* Fe17Lu2 [R-3m]: r²SCAN magnetization M 2.2 μB per atom; vs measured: Fe17Lu2 (Th2Ni17 type, P63/mmc): saturation moment per atom 1.83 μB (4.2 K)
* plutonium diselenide (PuSe2) [P4/nmm], biaxially strained by +1% in the (001) plane: LDA magnetization M 1.6 μB per atom
* Ni2Pt5Co2Pd [P2/m]: LDA (VWN) magnetization M 0.7 μB per atom
* Fe2PdTe4 [C2/m], ferromagnetic alignment: PBEsol magnetization M 0.3 μB per atom
* InAg2Gd [Fm-3m]: WC magnetization M 1.8 μB per atom
* Ni7CoB4 [Amm2], uniaxially strained by +1% along [001]: SOGGA magnetization M 0.1 μB per atom
* Ni5Ag4 [I4/mmm], on the lattice of Pd5Ag4: OFR2 magnetization M 0.3 μB per atom
* Mn7Pd3 [C2/m], fixed Pd3Ni7 cell: r²SCAN magnetization M 2.6 μB per atom
* Ni7Nb [Fm-3m], fixed NbRh7 cell: LDA magnetization M 0.2 μB per atom
* TiCoCu [I4mm]: mBEEF magnetization M 0.2 μB per atom
* NbCo2Si [Fm-3m]: PBEsol magnetization M 0.4 μB per atom
* Al2FeV3C2 [P3m1], biaxially strained by +1% in the (0001) plane: SOGGA magnetization M 0.2 μB per atom
* FeAlO3 [R3c]: PBEsol+SOC (remark: not the ground state) magnetization M 1.0 μB per atom; vs measured: FeAlO3 (orthorhombic, Pna21): saturation moment per atom 0.08 μB (powder, approximate, spontaneous magnetization per Fe)
* VHf3S8 [R-3m]: TASK magnetization M 0.1 μB per atom
* InCr4BaO7 [F-43m]: PBEsol magnetization M 1.0 μB per atom
* Cu2Co [P-3m1], biaxially strained by +3% in the (0001) plane: mBEEF (remark: doubtful: the run may have ended in a false, metastable or unconverged electronic or spin state) magnetization M 0.6 μB per atom